AlMe2(OiPr) adsorbed on Si(111), with one Cl on each top Si atom, not dissociated, surface concentration 0.87E14 cm-2; r2SCAN+rVV10 (remark: not checked against measurements; counts from the monomer, though the vapour can be largely dimers; at best metastable, as a reacted form is lower in r2SCAN+rVV10); adsorption energy E_ads (negative = exothermic): -0.49 eV
Fe interstitial in a-Si3N4, charge state q = +2, electron chemical potential at midgap, average over the cells' most stable sites; DD-PBE0 on r2SCAN geometries (remark: not checked against measurements; a learned potential made the glass; the guest binds to a flaw of the glass in some cells); solution energy relative to a free iron atom: -2.52 eV
H-terminated Ge(111) (one H per top Ge) with 14.4 O per nm² adsorbed, removal of one surface atom as GeH(g), simulation cell with a 1.25 nm² cross-section parallel to the surface; HSE06//r2SCAN+rVV10 (remark: not checked against measurements; a rebuilt layer, which a real surface needn't reach; an upper bound); minimum removal energy over the sites sampled, any ligands coming from the surface: 4.37 eV
In2O3 (amorphous), O atom (neighbours In at 2.01 Å (which has 5 O), In at 2.08 Å (5 O), In at 2.09 Å (5 O); 2.44 Å from the defect) at an O vacancy (charge +2; the missing O was bonded to 3 In; nearest metals In at 2.1 Å, In at 2.2 Å, In at 2.4 Å, In at 2.8 Å and In at 3.3 Å); LAK ΔSCF on r2SCAN geometries (remark: not checked against measurements; a learned potential made the glass; without the cell's charged background, about 0.2 eV higher per unit of positive charge); ΔBE(O 1s) relative to the O mean in the defect-free film: 0.21 eV
bare Co(0001) surface, Zn atom (in CH3Zn; bonded to C, and to 3 Co of the surface) of reacted ZnMe2 (split into CH3Zn (on Co) and CH3 (on Co)), surface coverage 1.19 nm⁻²; RPBE ΔSCF on r2SCAN+rVV10 geometries (remark: not checked against measurements; other products may be lower); core-level Zn 2p3/2 binding-energy shift (relative to Zn bonded to 2 C in gaseous ZnMe2, after adding the adsorbate-free surface's work function): -2.66 eV
otherwise clean InP(111)A-2×2, reaction H2(g) + Cl* → H* + HCl(g) (exchange with a surface group; the molecule's H atom bonds to the surface group's Cl atom, and the rest of the molecule stays on the surface) at a surface In atom, H* on an P next to the site, 1.80 nm² cell; r2SCAN+rVV10; zero-point correction to ΔE_rxn, from the separated reactants to the separated products: 0.05 eV
amorphous 3:1:1 indium-gallium-zinc oxide, In atom (bonded to 5 O at 2.09 to 2.21 Å), sample 7, generated by quenching, no defect introduced; DFT (r2SCAN) (remark: such values missed their lab check, which had only other elements; a learned potential made the glass); ¹¹⁵In NQCC (C_Q): 275 MHz; EFG tensor asymmetry: 0.89
Zn migration along the hcp Ru (20-21)[1-210] symmetric tilt GB; DFT (r2SCAN) (remark: this method missed its lab check); ΔE_seg (reference: most stable solute site in bulk Ru, negative = segregation favored): -0.75 eV
SiO2(101) (α-cristobalite, 4.9 Cl/nm²), etch step (*O)3SiCl + HCl(g) + H2O(g) → (*O)2SiCl2 + *OH + H2O(g) (HCl breaking the Si-O back bond, with H2O as the proton's relay), computational cell spanning 1.63 nm² in the surface plane; HSE06-D3(BJ)//r2SCAN+rVV10 (remark: not checked against measurements); ΔE_ads of the co-adsorbed reactant pair (negative if favorable): -0.61 eV; overall reaction energy (isolated reactants to isolated products): 1.25 eV; ΔE_rxn (separated reactants → separated products, best site found): 0.25 eV; adsorbed product complex energy with respect to the isolated reactants: 0.86 eV
reaction Al(CH3)F2* → Al(CH3)F* + F* on Al-terminated D023-ZrAl3(110); rev-vdW-DF2 (remark: this method missed its lab check); reaction barrier measured from the adsorbed reactant: 0.45 eV; transition-state level on the energy profile, with the gas-phase reactant as zero: -1.55 eV
amorphous 3:2:1 indium-gallium-zinc oxide, O atom (neighbours Ga at 1.90 Å (which has 5 O), Zn at 1.97 Å (4 O), In at 2.19 Å (6 O), In at 2.23 Å (6 O)), sample 8, generated by quenching, no defect introduced; DFT (r2SCAN) (remark: not checked against measurements; a learned potential made the glass); ΔE_B(O 1s, initial state) with respect to the pristine-film O average: 0.40 eV
4H-SiC in P63mc, Al on Si's site next to C on Si's site, 4H polytype, charge 0, spin 1/2, on the quasi-cubic site of Si and the quasi-cubic site of Si, about C1 symmetry, nucleus: Si with 4 C at 1.87 to 1.94 Å, 1.94 Å from the atom with the most spin; PBEsol on HSE06 geometries (remark: the isotropic part lacks core polarization); isotropic hyperfine constant a(²⁹Si): 13.8 MHz; ²⁹Si anisotropic hyperfine parameter b (with A∥ = a + 2b): -1.52 MHz
CTi in Fm-3m, No. 225, bound F–vacancy pair, with the vacancy on the Ti site,, F at Ti vacancy, 5 Ti and 2 C neighbours, host C displaced off lattice sites, vacancy formation included, F2 gas and elemental Ti references; DFT (r2SCAN) (remark: not checked against measurements); heat of solution without zero-point correction: 1.69 eV; E_sol (with ZPE): 1.72 eV
restructured form of amorphous Al2O3 with F, recoil ejection of AlF2 from the surface, outward kick normal to the surface on all of AlF2 including shared ligands, 4 Al-O and 2 F-Al bonds to the surface, Al 2.99 Å below the highest atom, A = 1.11 nm², T = 0 K; DFT (r2SCAN) (remark: a learned potential made the glass); pre-kick mean Al-O bond length to the surface: 1.92 angstrom; pre-kick mean F-Al bond length to the surface: 1.83 angstrom; group-internal mean Al–F bond length, pre-kick: 1.88 angstrom; summed Bader atomic charges of the moiety before the momentum kick: 0.77 e; q(Al) of the kicked atom (Bader partitioning, before recoil): 2.53 e; avg. Bader charge (bonded Al neighbors, pre-kick): 2.50 e
unsupported (100) thin film of β-phase (C2/m) Ga2O3 with a thickness of 6 cation layers, indexed on a 12.2 × 3.0 × 5.8 Å cell, 2×1 cell, bare, doped with 1 Sn for Ga and 1 N for O per 35 Å² cell, dopants in the outermost cation layer; r2SCAN on r2SCAN+rVV10 geometries (remark: not checked against measurements); solution energy (taking up rutile SnO2 and NH3 and giving off β-Ga2O3 and H2O): 1.985 eV per Sn; ΔE_vac(doped) − ΔE_vac(undoped) with ΔE_vac taken as dopant-side face minus far face: 0.10 eV
gaseous Cr(C2H4)(CO)5, name: pentacarbonyl(ethylene)chromium; ωB97M-V//ωB97X-D3(BJ); C 2p character of the excess-electron orbital in the fragmented anion: 40 %; Cr 3d character of the excess-electron orbital in the fragmented anion: 30 %; O 2p character of the excess-electron orbital in the fragmented anion: 19 %; excess-electron MO character beyond the occupied free-atom AO shells in the dissociated anion: 6 %; root-mean-square radius of the orbital occupied by the excess electron in the dissociated anion: 2.0 angstrom